Computed values

r2SCAN+rVV10 run on one Pb atom on a free-standing 1H-MoS₂ sheet with an O impurity on one S site of the upper surface, where it lands from above finished: Bader charge on the Pb atom = 0.57 e, Hirshfeld spin population of Pb, N↑ − N↓ = 1.08 μB, total spin magnetic moment = 2 μB, shortest Pb-O distance = 2.34 angstrom
DFT (r2SCAN) run on MgO (Fm3̄m, cubic), lead dopant on a magnesium site, charge 0, atom: Pb with 6 O at 2.33 to 2.34 Å, part of the defect finished: Pb Bader charge q (ground state) = 1.19 e